Computed values

added carbon atom in amorphous W₄N, in one cell, at the most stable site, with nearby atoms W 2.09, W 2.17, W 2.18, W 2.28, W 2.33, W 2.37, W 2.43 Å away, without zero-point energy by r2SCAN (remark: not checked against measurements; a cell of the glass isn't fully settled; a learned potential made the glass) -> E_s at the most stable site per atom (diamond reference) -0.75 eV
added bromine atom in amorphous Ti₃₅Si₂₂N₄₃, averaged over supercells, no ZPE correction by r2SCAN (remark: not checked against measurements; a site's energy may be too low, if the glass itself settled; a most stable site has a host atom moved to another place, and a lower one may have been missed; the glass itself settled at a site, which makes this unsure; a learned potential made the glass) -> solution energy E_s per dissolved atom at the energetically preferred site, from Br₂ gas -1.03 eV
added argon atom in amorphous MoN, in one cell, at the most stable site, with nearby atoms Mo 2.82, Mo 2.86, N 2.92, N 2.96, N 3.10, N 3.21, N 3.23, Mo 3.31, Mo 3.35, Mo 3.39, Mo 3.43 Å away, without zero-point energy by RPBE on rescaled r²SCAN geometries (remark: not checked against measurements; the glass itself settled at a site, which makes this unsure; a most stable site has a host atom moved to another place, and a lower one may have been missed; a learned potential made the glass) -> lowest solution energy per atom vs. Ar gas 3.23 eV
added oxygen atom in amorphous W₂N, single model, ground-state site, W neighbours (2.08, 2.22, 2.30, 2.37, 2.46 Å), ZPE not included by r2SCAN (remark: not checked against measurements; the glass itself settled at a site, which makes this unsure; a cell of the glass isn't fully settled; a most stable site has a host atom moved to another place, and a lower one may have been missed; a learned potential made the glass) -> E_sol (most stable site, per atom, vs. triplet O₂ gas) -3.65 eV
added carbon atom in amorphous Ti₃₅Al₁₅N₅₀, in one cell, at the most stable site, with nearby atoms Ti 1.95, Al 1.97, Ti 2.08, Ti 2.22, Ti 2.32, Ti 2.48 Å away, without zero-point energy by r2SCAN (remark: not checked against measurements; the glass itself settled at a site, which makes this unsure; a learned potential made the glass) -> E_s at the most stable site per atom (diamond reference) -0.73 eV
added bromine atom in amorphous TiSi, averaged over supercells, no ZPE correction by PBEsol on rescaled r²SCAN geometries (remark: not checked against measurements; a site's energy may be too low, if the glass itself settled; a most stable site has a host atom moved to another place, and a lower one may have been missed; a learned potential made the glass) -> solution energy E_s per dissolved atom at the energetically preferred site, from Br₂ gas 0.09 eV
an extra F atom in amorphous Ti42C17N41, mean over cells, without zero-point energy by r2SCAN (remark: not checked against measurements; a site's energy may be too low, if the glass itself settled; a cell of the glass isn't fully settled; a most stable site has a host atom moved to another place, and a lower one may have been missed; the glass itself settled at a site, which makes this unsure; a learned potential made the glass) -> solution energy E_s per dissolved atom at the energetically preferred site, from F₂ gas -4.62 eV
added oxygen atom in amorphous Mo₃₆Si₁₈N₄₆, averaged over supercells, no ZPE correction by r2SCAN (remark: not checked against measurements; a most stable site has a host atom moved to another place, and a lower one may have been missed; a learned potential made the glass) -> E_sol (most stable site, per atom, vs. triplet O₂ gas) -3.53 eV
an extra O atom in amorphous NbN, in one cell, at the most stable site, with nearby atoms Nb 2.16, Nb 2.20, Nb 2.25, Nb 2.33 Å away, without zero-point energy by RPBE on rescaled r²SCAN geometries (remark: not checked against measurements; a learned potential made the glass) -> E_sol (most stable site, per atom, vs. triplet O₂ gas) -3.43 eV
added boron atom in amorphous Ti₆₀Ni₄₀, in one cell, at the most stable site, with nearby atoms Ni 1.97, Ni 2.08, Ni 2.13, Ti 2.25, Ti 2.30, Ti 2.31, Ti 2.36, Ti 2.43 Å away, without zero-point energy by PBEsol on rescaled r²SCAN geometries (remark: not checked against measurements; a learned potential made the glass) -> dissolution energy at the most stable site, per atom, with α-rhombohedral B as reference -1.12 eV
an extra S atom in amorphous Ta36Si14N50, in one cell, at the most stable site, with nearby atoms Ta 2.42, Ta 2.44, Ta 2.47, Ta 2.51, N 2.72, N 2.75, Si 2.76 Å away, without zero-point energy by r2SCAN (remark: not checked against measurements; a cell of the glass isn't fully settled; a most stable site has a host atom moved to another place, and a lower one may have been missed; a learned potential made the glass) -> E_sol (most stable site, per atom, vs. triplet S₂ gas) -1.27 eV
added chlorine atom in amorphous Ru₃₇Ta₃₇N₂₆, in one cell, at the most stable site, with nearby atoms N 2.64, Ta 2.64, Ta 2.66, Ta 2.69, N 2.77, Ta 2.82, N 2.88, N 2.89, N 2.90, Ta 2.92, Ta 3.36 Å away, without zero-point energy by PBEsol on rescaled r²SCAN geometries (remark: not checked against measurements; a learned potential made the glass) -> solution energy E_s per dissolved atom at the energetically preferred site, from Cl₂ gas -1.51 eV
added chlorine atom in amorphous Ru₇₀Ta₃₀, in one cell, at the most stable site, with nearby atoms Ru 2.30, Ru 2.35, Ru 2.41, Ta 2.51, Ta 2.59, Ru 2.74, Ta 3.00, Ta 3.06 Å away, without zero-point energy by RPBE on rescaled r²SCAN geometries (remark: not checked against measurements; a most stable site has a host atom moved to another place, and a lower one may have been missed; a learned potential made the glass) -> solution energy E_s per dissolved atom at the energetically preferred site, from Cl₂ gas 1.81 eV
an extra N atom in amorphous Ru70Ta30, in one cell, at the most stable site, with nearby atoms Ta 2.05, Ta 2.09, Ru 2.10, Ta 2.13, Ru 2.14 Å away, without zero-point energy by r2SCAN (remark: not checked against measurements; a learned potential made the glass) -> solution energy E_s per dissolved atom at the energetically preferred site, from N₂ gas -1.17 eV
added oxygen atom in amorphous Ti₃₅Al₁₅N₅₀, in one cell, at the most stable site, with nearby atoms Al 1.76, Ti 1.93, Al 2.00 Å away, without zero-point energy by r2SCAN (remark: not checked against measurements; a most stable site has a host atom moved to another place, and a lower one may have been missed; a learned potential made the glass) -> E_sol (most stable site, per atom, vs. triplet O₂ gas) -5.56 eV
added boron atom in amorphous TiSi, in one cell, at the most stable site, with nearby atoms Si 2.00, Si 2.04, Si 2.04, Ti 2.34, Ti 2.47, Ti 2.49, Ti 2.54, Ti 2.60, Ti 2.74 Å away, without zero-point energy by PBEsol on rescaled r²SCAN geometries (remark: not checked against measurements; a learned potential made the glass) -> dissolution energy at the most stable site, per atom, with α-rhombohedral B as reference -0.68 eV
added sulfur atom in amorphous WN, not ZPE-corrected, lowest-energy site of one cell, surrounding W atoms at 2.33, 2.39, 2.46 and 2.68 Å by RPBE on rescaled r²SCAN geometries (remark: not checked against measurements; the glass itself settled at a site, which makes this unsure; a most stable site has a host atom moved to another place, and a lower one may have been missed; a learned potential made the glass) -> E_sol (most stable site, per atom, vs. triplet S₂ gas) -0.51 eV